Calculated properties

With SCAN, we obtain for PbZrMg2O6 (R3) (+2% (0001) biaxial strain) a calculated band gap E_g of 2.46 eV. Calculations on Ni7Fe2 (P-31m) with MACE-MPA-0 (machine-learned potential) yield a minimum optical phonon frequency ω_min at the Γ point (imaginary modes negative) of 117.0 cm^-1. Calculations on ordered ZrTa0.5Nb0.5Ge (Immm) (-2.4% (001) biaxial strain) with DFT-PBEsol yield a strain energy per atom of 24.32 meV per atom and a mean in-plane stress σ_∥ (positive = tensile) of -9.228 GPa. When unstrained V2O3 (R-3c) is measured, the density is 4.87 g/cm³ (293 K). When unstrained V2O3 (corundum, R-3c) is measured, a = 4.952, c = 14.003 Å (single crystal, metallic phase). With DFT-r2SCAN, we obtain for corundum-type V2O3 (R-3c) (+3% [11-20] uniaxial strain) a unit cell dimension c of 13.88 Å, a theoretical density of 4.926 g/cm^3, a mean nearest-neighbour distance of 1.958 Å, a smallest first-neighbour distance of oxygen of 1.953 Å, a maximum first-shell O–neighbour separation r_max of 2.086 Å and a mean lateral strain ε_lat of -1.231 %. With rev-vdW-DF2, we obtain for Ga2Cr2S5 (P6_3/mmc) an electronic density of states near the Fermi level (within about 0.4 eV) of 0.519 states/eV per atom, a spin polarization P close to the Fermi level of 14.48 % and a largest local magnetic moment (spin contribution) of 2.682 μB. Calculations on BeNaAs (P4/nmm) with MS2 yield a directionally averaged hole effective mass (harmonic mean) of 0.308 m_0. With DFT (LDA), we obtain for GaRh3 (Fm-3m) an electronic density of states near the Fermi level (within about 0.2 eV) of 2.025 states/eV per atom, a mean Fermi speed of 1.611 10⁵ m/s and a largest local magnetic moment (spin contribution) of 0.001 μB. Calculations on In2YKCl6 (R3) with DD-RSH-CAM yield a calculated smallest valence-to-conduction band gap at the same k-point of 5.952 eV. With DD-r2SCANH, we obtain for In2MgSe2Te2 (C2) a calculated band gap E_g of 2.29 eV. With rev-vdW-DF2, we obtain for GeBiTe3 (R-3) a ΔE_f of -0.14 eV per atom. With DFT-PBEsol, we obtain for FePdNi2N (P4/mmm) a volume per atom of 10.7 Å^3/atom. With SCAN+rVV10, we obtain for C10H8Br2Fe (P2_1) (at 1 GPa) a calculated band gap E_g of 3.12 eV. Calculations on A15 IrTi3 (+1.5% [110] uniaxial strain) with r2SCAN-L yield a strain energy per atom of -1.934 meV per atom and a uniaxial stress (tension positive) of 0.354 GPa. Calculations on CdPb4S2Se3 (R3m) (at 2 GPa) with DFT-PBEsol yield a calculated band gap E_g of 0.26 eV. Calculations on Pt2CuAl (Cmmm) with r2SCAN+D3(BJ)-ATM yield a volume per atom of 13.7 Å^3/atom. With PET-OMat-S (machine-learned potential), we obtain for AlZnAgPd (F-43m) (keeping the PdAgZnIn lattice) a VRH shear modulus G of 17.69 GPa, an isotropic Young's modulus in the Voigt–Reuss–Hill (VRH) scheme of 48.34 GPa, an elastic tensor component C11 of 69.79 GPa, an elastic tensor component C12 of 55.71 GPa, an elastic tensor component C44 of 32.18 GPa and a ν_H of 0.367. Calculations on NiAu5Ir4 (P4/mmm) (keeping the Ir4Rh5Ni lattice) with BEEF-vdW yield an electronic density of states near the Fermi level (within about 0.2 eV) of 1.275 states/eV per atom. With DFT-r2SCAN, we obtain for CoRh2 (C2/m) a net spin moment of 1.18 Bohr magnetons per atom. With DFT-r2SCAN, we obtain for Ti2Co2Ag (P4/mbm) an elastic tensor component C33 of 312.4 GPa, an elastic tensor component C44 of 63.49 GPa, a ν_H of 0.309, a v_L (polycrystal) of 5.834 km s⁻¹, a speed of sound (shear waves, polycrystal) of 3.069 km s⁻¹ and a Debye temperature from elastic constants of 426.4 K. Calculations on PbCsIBr2 (Cmc2_1) with optPBE-vdW yield an effective mass of electrons of 0.52 m_0. With rev-vdW-DF2, we obtain for Bi2Sc2Sb2Se9 (Cm) a ΔE_f of -0.78 eV per atom. Calculations on AlNaSSe (R3m) with SevenNet-0 (machine-learned potential) yield an incompressibility of 59 GPa. Calculations on PbTl2HgBr4 (C2/m) (-1% (100) biaxial strain) with DFT-r2SCAN yield a directionally averaged hole effective mass (harmonic mean) of 0.519 m_0, a strain energy per atom of 0.505 meV per atom and a mean in-plane stress σ_∥ (positive = tensile) of -0.232 GPa. Calculations on AlBi2S4I (C2/m) with DFT-PBEsol yield a ΔE_f of -0.66 eV per atom.